Simulation summary

GGA-PBEsol predicts that CsRbPdSe2 [Imm2] (remark: without LO-TO splitting) has a highest Γ-point phonon frequency of 234 cm-1.
HSE predicts that the BaSrCrO4 (0 1 0) surface [P2_1/m] (film thickness 5.8 Å) has an electron affinity of 1.50 eV.
vdW-DF-C09 predicts that a (101) film of RuIrCu (about 10 Å thick) has a density of electronic states g(E) within roughly 0.2 eV on either side of the Fermi level of 0.984 states/eV per atom.
HLE17 gives InAl2Sb3 [Cc] a theoretical electronic band gap of 0.92 eV.